Sn_i in amorphous Ta4N, relaxed from the largest voids, site-averaged
functional: r²SCAN
remark: a learned potential made the glass
Bader charge of Sn (at the easiest hop's saddle): -0.78 e
Bader volume of Sn (at the easiest hop's saddle): 22.7 Å³
magnetic moment of Sn (at the easiest hop's saddle): 0 μB
distance from Sn to its nearest atom (at the easiest hop's saddle): 2.67 Å

clean TiN(100), surface Ti atom (bonded to 5 N, and to O of the adsorbate; 0.2 Å above the adsorbate-free surface's top heavy atom) beside the adsorbed product of the step H2O → OH* + H* (H2O dissociates at a bond to H), 0.86 nm⁻² coverage
functional: RPBE ΔSCF on r2SCAN+rVV10 geometries
remark: its lab check passed, but had no case like this; the product may have lower forms
core-level Ti 2p3/2 binding-energy shift (relative to the substrate's own line): 0.76 eV

isolated C adatom on Mo(100)
functional: transition-state theory on r2SCAN+rVV10 with PBEsol's prefactor
remark: this method missed its lab check on barriers; probably depends on the cell's size; the slab's magnetism may be an artefact
rate per path of hopping in the second easiest direction (25 °C): 8.9e-18 s⁻¹
rate per path of hopping in the second easiest direction (100 °C): 1e-11 s⁻¹
rate per path of hopping in the second easiest direction (250 °C): 8.1e-05 s⁻¹
rate per path of hopping in the second easiest direction (400 °C): 0.55 s⁻¹

Ru2Al3 intermetallic (I4/mmm), V_Ru migration, self-diffusion, μ limits set by elemental reference phases or by vacancy formation energy reaching zero, no competing compounds included
functional: optB86b-vdW on r2SCAN geometries
remark: the same calculation in r2SCAN missed its lab check; diffusion in real samples may be far faster
activation energy of diffusion with equilibrium vacancies (Ru-rich): 5.35 eV
activation energy of diffusion with equilibrium vacancies (Al-rich): 3.67 eV

a single Co adatom at a B step (with a triangular microfacet) of Mg(0001)
functional: RPBE
remark: the same calculation in r2SCAN+rVV10 missed its lab check on metal adatoms; the adatom is metastable, as it's lower once it enters or rearranges the surface
adsorption energy at the step's foot, from the free atom (negative if bound): -2.831 eV

MgZnO2 (space group 26, Pmc2₁) with an Si concentration of 6.6×10²⁰ cm⁻³ on Zn sites (3.12% of them), ordered-alloy model without spin-orbit coupling, periodic arrangement of neutral dopant atoms, undoped bulk r2SCAN cell dimensions
functional: r²SCAN
remark: the same calculation in HSE06 missed its lab check
Fermi level above the valence band edge: 3.657 eV
rise of the absorption edge: 1.012 eV
optical effective mass of the electrons: 0.508 m_e
unscreened plasma energy: 1.90 eV

single Co adatom on Ta(110) with Bi in a quarter of its top layer
functional: PBEsol
remark: the same calculation in r2SCAN+rVV10 missed its lab check on metal adatoms; the adatom is metastable, as it's lower once it enters or rearranges the surface; probably depends on the cell's size; functionals disagree on its spin; the added element's arrangement is assumed
adsorption energy from the free atom (negative if bound): -5.132 eV

Al3Sc intermetallic (Pm-3m), L1₂ structure, shear on (110) along [001], all other stresses relaxed
functional: r²SCAN
distance between the Al-Sc neighbours that the load stretches most (at 17.5% shear strain): 3.106 Å
distance between the Al-Sc neighbours that the load stretches most (at 21% shear strain): 3.157 Å

monoclinic ZrO2, complex of Zr-site Si and O-site C (SiZr–CO), charge +3, spin 1/2, on the O site with 3 Zr at a mean 2.09 Å, about C1 symmetry, nucleus: O with 1 Si at 1.74 Å and 3 Zr at 2.21 to 2.46 Å, 2.63 Å from the atom with the most spin
functional: r2SCAN on HSE06 geometries
quadrupole coupling eQVzz/h of ¹⁷O: -2.57 MHz
net spin on the atom (in its Voronoi cell): 0.018 electrons

Si(100)-(2×1), with one F on each dimer atom, etch step (*Si)2SiF2 + Cl2(g) → (*Si)SiClF2 + *SiCl (Cl2 breaking the Si-Si back bond; once the site has reacted with 1 F2), 1.18 nm² cell
functional: rev-vdW-DF2//r2SCAN+rVV10
remark: r2SCAN+rVV10 missed its lab check on barriers; a lower path may exist; for an etchant aimed at that atom, though a free one may go elsewhere; the molecule's second half may instead land elsewhere or escape
reverse barrier: 2.60 eV

Ru (P63/mmc), free-standing (0001) nanofilm (thickness 2.99 nm), 14 layers of atoms, upper face decorated with ordered fluorine adatoms (7.9 nm⁻²), J ∥ [11-20], T = 300 K
functional: r²SCAN
remark: not checked against measurements
ballistic conductance per width (Fermi level shifted by -0.2 eV): 48.9 G₀/nm
ballistic conductance per width (Fermi level shifted by -0.1 eV): 50.0 G₀/nm
ballistic conductance per width (Fermi level shifted by +0.1 eV): 51.7 G₀/nm
ballistic conductance per width (Fermi level shifted by +0.2 eV): 52.0 G₀/nm

hexagonal La2O3 (P-3m1), S migration by the vacancy mechanism, path: the lowest for long-range travel within one plane, on O's site, paired with a vacancy of O, charge +2
functional: PBEsol
remark: not checked against measurements
migration barrier: 1.66 eV
migration volume (positive if pressure raises the barrier): 7.7 Å³
slope of the migration barrier with tensile biaxial strain in the (001) plane: -17 meV/%
slope of the migration barrier with tensile strain under uniaxial stress along [100] (minimum over orientations): -52 meV/%
slope of the migration barrier with tensile strain under uniaxial stress along [100] (maximum over orientations): 35 meV/%